DFT results

GGA-PBE run on In, (0001) surface slab, about 14 Å thick, with Ag for the outermost In finished: ⟨dNN⟩ = 3.031 Å, substituent–host nearest-neighbor distance in the film = 2.945 Å
GGA-PBE run on BaNi2P2 (I4/mmm), (101) surface, 7.5 Å film finished: ⟨dNN⟩ = 2.423 Å, vertical distance between the film's topmost and bottommost nuclei = 6.302 Å, shortest interatomic distance = 2.179 Å
GGA-PBE run on VInO4-V(010), 11.5 Å film finished: ⟨dNN⟩ = 1.821 Å, vertical distance between the film's topmost and bottommost nuclei = 10.15 Å, shortest interatomic distance = 1.714 Å
r²SCAN run on SnCu3(0001) (No. 194), 4.2 Å film finished: ⟨dNN⟩ = 2.574 Å, vertical distance between the film's topmost and bottommost nuclei = 2.510 Å, shortest interatomic distance = 2.507 Å
GGA-PBE run on HfBaCCl(11-20) (No. 160), 7.1 Å film finished: ⟨dNN⟩ = 2.378 Å, vertical distance between the film's topmost and bottommost nuclei = 9.236 Å, shortest interatomic distance = 2.076 Å
GGA-PBEsol run on rutile TiO2(100), 6.9 Å film finished: ⟨dNN⟩ = 1.867 Å, vertical distance between the film's topmost and bottommost nuclei = 6.458 Å, shortest interatomic distance = 1.840 Å
GGA-PBE run on delafossite CuLaO2(11-20) (No. 166), 5.8 Å film finished: ⟨dNN⟩ = 1.937 Å, vertical distance between the film's topmost and bottommost nuclei = 3.641 Å, shortest interatomic distance = 1.804 Å
GGA-PBEsol run on Ni (Fm-3m), (001) surface, 5.2 Å film finished: ⟨dNN⟩ = 2.414 Å, vertical distance between the film's topmost and bottommost nuclei = 3.365 Å, shortest interatomic distance = 2.414 Å
GGA-PBEsol run on MgCaSi(001) (No. 62), 4.1 Å film finished: ⟨dNN⟩ = 2.711 Å, vertical distance between the film's topmost and bottommost nuclei = 2.790 Å, shortest interatomic distance = 2.630 Å
GGA-PBEsol run on S phase (Al2CuMg), (010) slab, 13.8 Å film finished: ⟨dNN⟩ = 2.526 Å, vertical distance between the film's topmost and bottommost nuclei = 12.48 Å, shortest interatomic distance = 2.470 Å
GGA-PBE run on NbC, (001) film, about 11 Å thick, with Ti for the outermost Nb finished: ⟨dNN⟩ = 2.149 Å, vertical height h between the lowest and highest atoms = 8.852 Å, substituent–host nearest-neighbor distance in the film = 2.051 Å
GGA-PBE run on Mo3NaS3(0001) (No. 176), 6.6 Å film finished: ⟨dNN⟩ = 2.508 Å, vertical distance between the film's topmost and bottommost nuclei = 4.423 Å, shortest interatomic distance = 2.449 Å
GGA-PBEsol run on CoNiCdGe (P4mm), (110) surface, 4.0 Å film finished: ⟨dNN⟩ = 2.474 Å, vertical distance between the film's topmost and bottommost nuclei = 2.563 Å, shortest interatomic distance = 2.380 Å
GGA-PBE run on In2AlAs3 (P3m1), (11-20) surface, 4.3 Å film finished: ⟨dNN⟩ = 2.526 Å, vertical distance between the film's topmost and bottommost nuclei = 2.847 Å, shortest interatomic distance = 2.425 Å
GGA-PBE run on AlIn2As2Sb(100) (No. 44), 8.7 Å film finished: ⟨dNN⟩ = 2.603 Å, vertical distance between the film's topmost and bottommost nuclei = 7.160 Å, shortest interatomic distance = 2.458 Å
GGA-PBEsol run on Hf3C2N(001) (No. 71), 14.5 Å film finished: ⟨dNN⟩ = 2.231 Å, vertical distance between the film's topmost and bottommost nuclei = 12.87 Å, shortest interatomic distance = 2.146 Å